DFT results

| Compound | Symmetry | Functional | Elastic constant C44 [GPa] | Poisson's ratio (Hill average) | Longitudinal speed of sound in a polycrystal [km/s] | Transverse speed of sound in a polycrystal [km/s] | Elastic Debye temperature [K] |
|---|---|---|---|---|---|---|---|
| FePdNi$_{2}$ | R3m | MACE-MPA-0 (machine-learned potential) | 74.73 | 0.312 | 5.597 | 2.924 | 418.9 |
| ScY$_{2}$AlO$_{6}$ | R3 | MACE-MPA-0 (machine-learned potential) | 74.94 | 0.307 | 7.492 | 3.954 | 568.4 |